With r2SCAN meta-GGA, we obtain for Na$_{2}$CN$_{2}$ (C2/m, #12) (calculated at 300 K) a 4ph percentage of the scattering rate of heat-carrying modes of 21 and a percentage of lattice thermal conductivity from wave-like tunnelling of 4.

With r²SCAN+rVV10, we obtain for PdSO$_{3}$ (P2$_{1}$/m, #11) (calculated at 300 K) a 4ph percentage of the scattering rate of heat-carrying modes of 18 and a percentage of lattice thermal conductivity from wave-like tunnelling of 2.

With r2SCAN meta-GGA, we obtain for LiHSeO$_{3}$ (P2$_{1}$2$_{1}$2$_{1}$, #19) (calculated at 300 K) a 4ph percentage of the scattering rate of heat-carrying modes of 14 and a percentage of lattice thermal conductivity from wave-like tunnelling of 19.

With r2SCAN meta-GGA, we obtain for CaB$_{4}$O$_{6}$F$_{2}$ (P-1, #2) (calculated at 300 K) a 4ph percentage of the scattering rate of heat-carrying modes of 11 and a percentage of lattice thermal conductivity from wave-like tunnelling of 16.

With r2SCAN meta-GGA, we obtain for BaH2SiP4O14 (P-1) (at 600 K) a 4ph percentage of the scattering rate of heat-carrying modes of 17 and a percentage of lattice thermal conductivity from wave-like tunnelling of 32.

Calculations on BaN (C2/m, #12) (calculated at 300 K) with r²SCAN+rVV10 yield a 4ph percentage of the scattering rate of heat-carrying modes of 12.

With r2SCAN meta-GGA, we obtain for thenardite (Na$_{2}$SO$_{4}$) (Fddd, #70) (calculated at 300 K) a 4ph percentage of the scattering rate of heat-carrying modes of 18 and a percentage of lattice thermal conductivity from wave-like tunnelling of 20.

With r2SCAN meta-GGA, we obtain for SrTi$_{4}$(AsO$_{4}$)$_{6}$ (R-3, #148) (calculated at 300 K) a 4ph percentage of the scattering rate of heat-carrying modes of 14 and a percentage of lattice thermal conductivity from wave-like tunnelling of 46.

With r2SCAN meta-GGA, we obtain for LaCu$_{7}$O$_{12}$ (Im-3, #204) (calculated at 600 K) a 4ph percentage of the scattering rate of heat-carrying modes of 6 and a percentage of lattice thermal conductivity from wave-like tunnelling of 8.

Calculations on MnSeO4·H2O (C2/c) (at 300 K) with r²SCAN+U yield a 4ph percentage of the scattering rate of heat-carrying modes of 15 and a percentage of lattice thermal conductivity from wave-like tunnelling of 15.

With r²SCAN+U, we obtain for Co$_{2}$(OH)$_{3}$Br (C2/m, #12) (calculated at 300 K) a 4ph percentage of the scattering rate of heat-carrying modes of 10 and a percentage of lattice thermal conductivity from wave-like tunnelling of 6.

With r2SCAN meta-GGA, we obtain for K$_{2}$LiVO$_{4}$ (C2/m, #12) (calculated at 300 K) a 4ph percentage of the scattering rate of heat-carrying modes of 25 and a percentage of lattice thermal conductivity from wave-like tunnelling of 29.

Calculations on NaYRuH6 (F-43m) (at 300 K) with r2SCAN meta-GGA yield a 4ph percentage of the scattering rate of heat-carrying modes of 29 and a percentage of lattice thermal conductivity from wave-like tunnelling of 1.

With r2SCAN meta-GGA, we obtain for CuBSe$_{2}$ (C2/m, #12) (calculated at 300 K) a 4ph percentage of the scattering rate of heat-carrying modes of 27.

With r²SCAN+U, we obtain for α-FeO(OH) (calculated at 600 K) a 4ph percentage of the scattering rate of heat-carrying modes of 8 and a percentage of lattice thermal conductivity from wave-like tunnelling of 8.

With r2SCAN meta-GGA, we obtain for Zn$_{2}$(BO$_{3}$)(OH) (P2$_{1}$, #4) (calculated at 300 K) a 4ph percentage of the scattering rate of heat-carrying modes of 7 and a percentage of lattice thermal conductivity from wave-like tunnelling of 4.

Calculations on NaPr(SeO$_{4}$)$_{2}$ (P-1, #2) (calculated at 300 K) with r2SCAN meta-GGA yield a 4ph percentage of the scattering rate of heat-carrying modes of 16.

With r2SCAN meta-GGA, we obtain for CaCu$_{3}$Ti$_{4}$O$_{12}$ (Im-3, #204) (calculated at 300 K) a 4ph percentage of the scattering rate of heat-carrying modes of 10 and a percentage of lattice thermal conductivity from wave-like tunnelling of 17.

With r²SCAN+rVV10, we obtain for Pt(SO4)2 (C2/m) (at 300 K) a 4ph percentage of the scattering rate of heat-carrying modes of 7 and a percentage of lattice thermal conductivity from wave-like tunnelling of 2.

With r2SCAN meta-GGA, we obtain for Li$_{2}$CN$_{2}$ (I4/mmm, #139) (calculated at 300 K) a 4ph percentage of the scattering rate of heat-carrying modes of 12 and a percentage of lattice thermal conductivity from wave-like tunnelling of 1.

With r2SCAN meta-GGA, we obtain for BaB$_{2}$S$_{3}$O$_{13}$ (Pnma, #62) (calculated at 300 K) a 4ph percentage of the scattering rate of heat-carrying modes of 8 and a percentage of lattice thermal conductivity from wave-like tunnelling of 13.

With r²SCAN+U, we obtain for MgCoP$_{4}$O$_{12}$ (C2/c, #15) (calculated at 300 K) a 4ph percentage of the scattering rate of heat-carrying modes of 20 and a percentage of lattice thermal conductivity from wave-like tunnelling of 16.

With r²SCAN+rVV10, we obtain for K2NaBP2 (C2/m) (at 300 K) a 4ph percentage of the scattering rate of heat-carrying modes of 11 and a percentage of lattice thermal conductivity from wave-like tunnelling of 18.

Calculations on La$_{3}$Au$_{3}$Sb$_{4}$ (I-43d, #220) (calculated at 600 K) with r²SCAN+rVV10 yield a 4ph percentage of the scattering rate of heat-carrying modes of 8.

Calculations on BaB$_{12}$H$_{12}$ (P31c, #159) (calculated at 300 K) with r2SCAN meta-GGA yield a 4ph percentage of the scattering rate of heat-carrying modes of 7 and a percentage of lattice thermal conductivity from wave-like tunnelling of 5.

Calculations on LaTa$_{3}$O$_{9}$ (Pnma, #62) (calculated at 300 K) with r2SCAN meta-GGA yield a 4ph percentage of the scattering rate of heat-carrying modes of 7 and a percentage of lattice thermal conductivity from wave-like tunnelling of 33.

With r2SCAN meta-GGA, we obtain for CdC2O4 (P21/c) (at 300 K) a 4ph percentage of the scattering rate of heat-carrying modes of 9 and a percentage of lattice thermal conductivity from wave-like tunnelling of 6.

Calculations on Ba$_{2}$SrB$_{6}$O$_{12}$ (R-3c, #167) (calculated at 300 K) with r2SCAN meta-GGA yield a 4ph percentage of the scattering rate of heat-carrying modes of 7 and a percentage of lattice thermal conductivity from wave-like tunnelling of 12.

Calculations on Nd$_{2}$Cu(SO$_{4}$)$_{2}$(TeO$_{3}$)$_{2}$ (P-1, #2) (calculated at 600 K) with r2SCAN meta-GGA yield a 4ph percentage of the scattering rate of heat-carrying modes of 14 and a percentage of lattice thermal conductivity from wave-like tunnelling of 26.

With r²SCAN+U, we obtain for RbVO(PO$_{4}$) (P2$_{1}$2$_{1}$2$_{1}$, #19) (calculated at 300 K) a 4ph percentage of the scattering rate of heat-carrying modes of 7 and a percentage of lattice thermal conductivity from wave-like tunnelling of 18.

Calculations on Mn2Os(CN)6 (P-31m) (at 300 K) with r2SCAN meta-GGA yield a 4ph percentage of the scattering rate of heat-carrying modes of 13 and a percentage of lattice thermal conductivity from wave-like tunnelling of 7.

With r2SCAN meta-GGA, we obtain for Ba$_{2}$(C$_{3}$O$_{3}$N$_{3}$)(OCN) (P-1, #2) (calculated at 300 K) a 4ph percentage of the scattering rate of heat-carrying modes of 9 and a percentage of lattice thermal conductivity from wave-like tunnelling of 23.